Computed values

[DFT-r2SCAN] LaO₈P₂Ti (space group C2, monoclinic), nitrogen at the oxygen position (site 4 of 4), 1-in-32 replacement: total spin moment ms of the cell = 3 μ_B, largest atomic spin magnetic moment = 0.743 μ_B
[DFT-PBEsol] Gd₄O₉Sr₃ (space group R3, rhombohedral), neutral vacant gadolinium site (site 4 of 4), calculated in a cell of 32 atoms: total spin moment ms of the cell = 46 μ_B, largest atomic spin magnetic moment = 6.837 μ_B
[optB88-vdW] Cl₃MoS₂ (space group P2₁/c, monoclinic), neutral molybdenum antisite on the chlorine site (site 3 of 3), calculated in a cell of 24 atoms (remark: doubtful): total spin moment ms of the cell = 0.312 μ_B, largest atomic spin magnetic moment = 0.823 μ_B
[BEEF-vdW] cubic KO₃Ta, tungsten at the tantalum position, 1-in-8 replacement (remark: doubtful): total spin moment ms of the cell = 0.332 μ_B, largest atomic spin magnetic moment = 0.078 μ_B
[DFT-PBEsol] BGaO₄Pb (space group Pnma, orthorhombic), neutral vacant gallium site, calculated in a cell of 28 atoms: total spin moment ms of the cell = 3.002 μ_B, largest atomic spin magnetic moment = 0.437 μ_B
[r2SCAN+rVV10] Sn3Br2I4 (space group P-3m1), neutral I vacancy (site 2 of 2), 36-atom cell: total spin moment ms of the cell = 1 μ_B, largest atomic spin magnetic moment = 0.123 μ_B
[revTPSS] 2H-ScCuO2 (space group P63/mmc), V substituting for Cu, 25% V (remark: doubtful: the moment doesn't fit the electron count, so bands are partly filled on this k-mesh): total spin moment ms of the cell = 2.12 μ_B, largest atomic spin magnetic moment = 1.733 μ_B
[DFT-PBEsol] CdIn2O4 (space group I41/amd), V substituting for Cd, 1 in 4 (remark: doubtful: the moment doesn't fit the electron count, so bands are partly filled on this k-mesh): total spin moment ms of the cell = 1.889 μ_B, largest atomic spin magnetic moment = 1.455 μ_B
[r2SCAN+D3(BJ)] tetragonal BiClO, neutral vacant chlorine site, calculated in a cell of 24 atoms: total spin moment ms of the cell = 0.994 μ_B, largest atomic spin magnetic moment = 0.063 μ_B
[BLYP] AlBiO₄ (space group Cmmm, orthorhombic), neutral aluminum antisite on the bismuth site, calculated in a cell of 24 atoms: total spin moment ms of the cell = 0.000 μ_B, largest atomic spin magnetic moment = 0.000 μ_B
[rVV10] Al₂InNP₂ (space group Imm2, orthorhombic), tin at the indium position, 1-in-5 replacement (remark: doubtful): total spin moment ms of the cell = 0.412 μ_B, largest atomic spin magnetic moment = 0.067 μ_B
[PBEsol+SOC] LaNaO₆Ti₂ (space group R3, rhombohedral), neutral titanium antisite on the lanthanum site, calculated in a cell of 40 atoms: total spin moment ms of the cell = 0.993 μ_B, largest atomic spin magnetic moment = 0.522 μ_B, max. abs. orbital moment on a single atom = 0.001 μ_B